Calculated properties

crystal; space group; functional; calculated band gap [eV]
tin(II) chloride fluoride (SnClF); Pnma; hybrid DFT (HSE06); 3.85